Calculated properties

At the rev-vdW-DF2 level, an ordered monolayer of the aminosilane C12H29NSi (O-H* + R-SiMe2(NMe2) → O-SiMe2R* + HNMe2, R = octyl) on monoclinic ZrO2(-111) hydroxylated to 4.5 bridging OH nm⁻² (Γ = 2.25 molecules nm⁻², 1/cell) (remark: not checked against measurements; includes a rearrangement of the surface) shows a reaction energy per molecule relative to the uncoated surface and gas-phase molecules (negative = favorable) of -1.44 eV and a reaction energy per unit area relative to the uncoated surface and gas-phase molecules (negative = favorable) of -3.2 eV/nm². At the rev-vdW-DF2 level, an ordered monolayer of C6H6O (R-OH → RO* + ½ H2, R = phenyl) on bare Cu(100) substrate (Γ = 4.51 molecules nm⁻², 2/cell) (remark: not checked against measurements) shows a reaction energy per molecule relative to the uncoated surface and gas-phase molecules (negative = favorable) of -0.75 eV, a reaction energy per unit area relative to the uncoated surface and gas-phase molecules (negative = favorable) of -3.4 eV/nm² and a work function of the bare surface of 4.81 eV.